BiZnCu(110) (space group No. 216), 6.6 Å thick film by PBEsol → surface energy per unit area 0.62 J m⁻²
SnNb2O6 (space group C2/c), (001) surface, 5.6 Å film by PET-OMAD-S (machine-learned potential) (remark: doubtful: the cells may differ in a second way, such as a distortion that only some of them made, so their differences needn't come from the stated change) → surface energy per unit area 0.44 J m⁻²
AlIrO4(100) (space group No. 65), 9.3 Å thick film by LDA (remark: doubtful: it includes the strain energy of another functional's geometry) → surface energy per unit area 2.82 J m⁻²
VScO3(001) (space group No. 62), 10.0 Å thick film by MACE-MPA-0 (machine-learned potential) → surface energy per unit area 1.51 J m⁻²
Zn3Cd2S2Se3(100) (space group No. 44), 4.0 Å thick film by PBEsol → surface energy per unit area 0.33 J m⁻²
AlNiGd(10-10) (space group No. 189), 17.7 Å thick film by r2SCAN → surface energy per unit area 1.49 J m⁻²
Cu2PtCo(100) (space group No. 139), 7.3 Å thick film by AM05 (remark: doubtful: it includes the strain energy of another functional's geometry) → surface energy per unit area 2.34 J m⁻²
Mn3C2(0001) (space group No. 167), 8.8 Å thick film by r2SCAN → surface energy per unit area 2.26 J m⁻²
YbGa (space group Pm-3m), (110) surface, 12.4 Å film by r2SCAN+D3(BJ) (remark: doubtful: it includes the strain energy of another functional's geometry) → surface energy per unit area 1.08 J m⁻²
ordered InTe0.5Se0.5(11-20) (space group No. 166), 8.5 Å thick film by GAM → surface energy per unit area 0.12 J m⁻²
TaIr2Ga (space group I4/mmm), (100) surface, 4.0 Å film by rMS-RPBEl → surface energy per unit area 2.60 J m⁻²
AgF2H (space group R-3m), (11-20) surface, 7.4 Å film by r2SCAN → surface energy per unit area 0.24 J m⁻²
Tl2CO3(001) (space group No. 12), 6.4 Å thick film by r2SCAN → surface energy per unit area 0.13 J m⁻²
BiMnS2Br(100) (space group No. 12), 12.5 Å thick film by PBEsol (remark: not the ground state) → surface energy per unit area 0.44 J m⁻²
Y2CoAl4Ge2 (space group I4/mmm), (101) surface, 8.0 Å film by r2SCAN → surface energy per unit area 1.56 J m⁻²
Sn2Cu2La3(100) (space group No. 71), 8.8 Å thick film by PBEsol → surface energy per unit area 1.09 J m⁻²
Al2NP(110) (space group No. 26), 12.0 Å thick film by HSE06 → surface energy per unit area 0.88 J m⁻²
InZnRbAs2(100) (space group No. 12), 6.7 Å thick film by HISS (remark: doubtful: it includes the strain energy of another functional's geometry) → surface energy per unit area 0.36 J m⁻²
Ni2Rh7(0001) (space group No. 162), 12.8 Å thick film by vdW-DF-C09 (remark: doubtful: it includes the strain energy of another functional's geometry) → surface energy per unit area 2.62 J m⁻²
Ag2SrGeS4(001) (space group No. 23), 3.8 Å thick film by HSE06 → surface energy per unit area 0.37 J m⁻²
GaMg2(0001) (space group No. 194), 14.4 Å thick film by PET-OMAD-S (machine-learned potential) → surface energy per unit area 0.55 J m⁻²
Hf2Se3(010) (space group No. 15), 16.7 Å thick film by PET-OMat-S (machine-learned potential) → surface energy per unit area 0.52 J m⁻²
BiCuS2(100) (space group No. 43), 5.7 Å thick film by r2SCAN → surface energy per unit area 0.42 J m⁻²
NbCuSn (space group Pnma), (010) surface, 5.8 Å film by optB88-vdW (remark: doubtful: it includes the strain energy of another functional's geometry) → surface energy per unit area 1.64 J m⁻²
CrAs2(010) (space group No. 36), 17.0 Å thick film by PET-OMat-S (machine-learned potential) → surface energy per unit area 0.71 J m⁻²
AgAu4Nb(110) (space group No. 123), 6.1 Å thick film by LDA (remark: doubtful: it includes the strain energy of another functional's geometry) → surface energy per unit area 1.79 J m⁻²
Bi6Ca8Sr(0001) (space group No. 148), 14.5 Å thick film by r2SCAN (remark: doubtful: it includes the strain energy of another functional's geometry) → surface energy per unit area 0.46 J m⁻²
CoAuS2(10-10) (space group No. 166), 5.7 Å thick film by PBEsol → surface energy per unit area 1.06 J m⁻²
La3As2S(100) (space group No. 71), 8.5 Å thick film by PET-OMat-S (machine-learned potential) → surface energy per unit area 1.04 J m⁻²
Ga2Cu2ScMg(11-20) (space group No. 164), 10.6 Å thick film by PET-OMat-S (machine-learned potential) → surface energy per unit area 1.28 J m⁻²
Cu2LaP2(10-11) (space group No. 164), 12.1 Å thick film by rMS-RPBEl (remark: doubtful: it includes the strain energy of another functional's geometry) → surface energy per unit area 0.45 J m⁻²
IrTaTi2(110) (space group No. 123), 6.5 Å thick film by PBEsol → surface energy per unit area 2.49 J m⁻²